With r2SCAN+rVV10 on r2SCAN geometries, we obtain for the recoil ejection of Hf from the surface of aminated monoclinic HfO2(001) with 3.8 bridging NH2 and 3.8 bridging OH per nm² (θ = 0° kick along the outward normal to Hf, anchored by 5 Hf-O and 1 Hf-N bonds, 2.15 Å below the highest atom, 1.06 nm² cell, 0 K) (remark: not checked against measurements) a single-point removal energy of neutral Hf with no geometry optimization of 23.82 eV.